Simulation summary

Within GGA-PBEsol, the neutral gold vacancy (V_Au) (site 1 of 5) in ordered Ba0.5Ca0.5Au5 [Pmmm] (supercell of 24 atoms) is found to have a DOS within ~0.4 eV of E_F of 0.343 states/eV per atom.

Within GGA-PBEsol, Mn2Rh6B(111) [Fm-3m] (thickness t = 8.9 Å) is found to have an electron work function of 5.07 eV.

Within TASK, a (110) thin film of FeSi (~14 Å thick, outermost Fe replaced by Mn) (remark: doubtful) is found to have an electron work function of 4.23 eV.

Germanium incorporated on the phosphorus sublattice (Ge_P) in CsNaPH [P3m1] (x_Ge = 16.7%) was studied in TM, where its total spin moment m_s of the cell equals 1 μB and its maximum atom-resolved spin moment equals 0.288 μB.

Within r²SCAN, a neutral gadolinium self-interstitial (Gd_i) in CsGdS2 [R-3m] (28-site supercell, all Δμ = 0 relative to the elemental phases) is found to have a defect formation energy of 3.10 eV.

Ga2BAs3(100) [I-4m2] (thickness t = 9.4 Å) was studied in r²SCAN+D3(BJ), where its electron affinity χ equals 4.67 eV.

Y2Rh2Zn(010) [Immm] (thickness t = 5.8 Å) was studied in r²SCAN+D3(BJ), where its electron work function equals 3.50 eV.

Y5CN4 [R-3m] was studied in GGA-PBEsol, where its length of lattice vector a equals 3.441 Å, its unit-cell edge length c equals 42.82 Å, its ρ_calc equals 5.816 g/cm3, its mean nearest-neighbour (NN) spacing equals 2.438 Å and its shortest interatomic contact equals 2.429 Å.

Within r²SCAN, GaAl3BAs5 [Imm2] is found to have a computed lowest direct band-gap energy E_dir of 1.009 eV.

Within r²SCAN+D3(BJ), AgNCS [P21/m] is found to have a modulus of rigidity (Hill average) of 4.58 GPa, a VRH-averaged elastic modulus E of 13.19 GPa and a ν_VRH of 0.440.

Within r²SCAN+SOC, Ta4Al2CN(11-20) [P-3m1] (thickness t = 4.5 Å) (remark: doubtful: it includes the strain energy of another functional's geometry) is found to have a γ_surf of 2.57 J/m^2.

Br substituting for O in Zr3O [P6322] (1 in 6) was studied in GGA-PBEsol, where its DOS within ~0.4 eV of E_F equals 0.713 states/eV per atom.